Relaxed structures from a DFT study of Co on Sn's site in SnO2 (P42/mnm)

They can include metastable forms and reference structures, such as a clean host or a free molecule. Learned potentials proposed many of the starting structures, and made any amorphous part.

A periodic cell (CoO80Sn39, charge -1, net moment 4 μB), relaxed in r2SCAN:
120
Lattice="9.5192 -4.7596 -6.4013 -4.7596 -9.5192 6.4013 -9.5192 4.7596 -6.4013" pbc="T T T"
O 0.91 -0.913 -11.231
Sn 0 0.001 -9.65
O 1.444 -3.309 -9.6
O -1.461 -1.453 -9.592
O -3.305 1.461 -9.597
O -3.834 -5.68 -8.001
O -0.938 -3.839 -7.999
O 3.82 -3.836 -8
Sn -2.392 -2.373 -8.004
Sn 2.364 -2.377 -8.003
O -3.852 -0.915 -7.996
O 0.917 -0.92 -8.009
O -5.703 0.94 -8.007
O -3.341 -8.103 -6.401
O -1.465 -6.235 -6.401
O 3.304 -6.214 -6.401
Sn -4.762 -4.762 -6.401
Sn -0.017 -4.767 -6.401
Sn 4.76 -4.749 -6.401
O -3.31 -3.3 -6.401
O 1.44 -3.305 -6.401
O 6.193 -3.283 -6.401
O -1.465 -1.455 -6.401
O -6.226 -1.446 -6.401
Sn -4.781 0.027 -6.401
Sn 0 0.001 -6.401
O -8.052 1.432 -6.401
O -3.301 1.462 -6.401
O -5.67 -8.605 -4.83
O -0.92 -8.608 -4.798
O 3.839 -8.593 -4.804
Sn -7.103 -7.17 -4.806
Sn -2.41 -7.178 -4.816
Sn 2.379 -7.139 -4.802
Sn 7.169 -7.1 -4.817
O -3.833 -5.68 -4.801
O 0.92 -5.685 -4.804
O 5.679 -5.669 -4.798
O -5.673 -3.823 -4.797
O -0.938 -3.839 -4.803
O 3.82 -3.836 -4.802
Sn -7.14 -2.379 -4.8
Sn -2.392 -2.373 -4.798
Sn 2.364 -2.377 -4.799
O -8.607 -0.935 -4.797
O -3.852 -0.915 -4.806
O 0.917 -0.92 -4.793
O -5.703 0.939 -4.796
Sn -7.177 2.412 -4.806
O -1.456 -10.979 -3.196
Sn 0.008 -9.534 -3.197
Sn 4.772 -9.513 -3.204
O -3.299 -8.065 -3.191
O 1.459 -8.066 -3.202
O 6.219 -8.049 -3.216
O -6.204 -6.209 -3.198
O -1.461 -6.228 -3.216
O 3.299 -6.211 -3.202
Sn -9.511 -4.774 -3.204
Sn -4.747 -4.753 -3.197
Sn -0.013 -4.765 -3.204
Sn 4.75 -4.744 -3.197
O -8.06 -3.307 -3.199
O -3.3 -3.29 -3.185
O 1.444 -3.309 -3.203
O -10.98 -1.469 -3.185
O -6.22 -1.452 -3.199
O -1.461 -1.453 -3.21
Sn -9.532 -0.005 -3.197
Sn -4.769 0.016 -3.203
Sn 0 0.001 -3.152
O -3.305 1.461 -3.205
Sn 2.417 -11.93 -1.595
O 0.942 -10.457 -1.605
O -5.677 -8.598 -1.608
O -0.909 -8.603 -1.595
O 3.846 -8.583 -1.604
Sn -7.124 -7.141 -1.602
Sn -2.368 -7.145 -1.603
Sn 2.379 -7.139 -1.601
O -8.58 -5.682 -1.599
O -3.823 -5.679 -1.597
O 0.913 -5.695 -1.604
O -10.439 -3.849 -1.603
O -5.68 -3.833 -1.597
O -0.927 -3.838 -1.6
Sn -11.929 -2.418 -1.584
Sn -7.14 -2.379 -1.599
Sn -2.35 -2.34 -1.584
Sn 2.342 -2.348 -1.595
O -8.599 -0.925 -1.597
O -3.84 -0.91 -1.603
O 0.91 -0.913 -1.571
O -1.46 -10.98 0
O 3.291 -10.95 0
Sn 0.02 -9.545 0
O -3.296 -8.063 0
O 1.465 -8.072 0
O -10.954 -6.235 0
O -6.2 -6.213 0
O -1.45 -6.218 0
Sn -9.52 -4.769 0
Sn -4.743 -4.751 0
Sn 0.002 -4.756 0
O -8.064 -3.304 0
O -3.296 -3.283 0
O -1.42 -1.415 0
Co 0 0.001 0
O 0.942 -10.457 1.606
O -5.677 -8.598 1.608
O -0.909 -8.603 1.595
Sn -7.124 -7.141 1.602
Sn -2.368 -7.145 1.603
O -8.58 -5.682 1.599
O -3.823 -5.679 1.598
O -0.927 -3.838 1.6
O -1.456 -10.979 3.196
O -3.299 -8.065 3.191
O -6.205 -6.209 3.199
O -5.67 -8.605 4.83
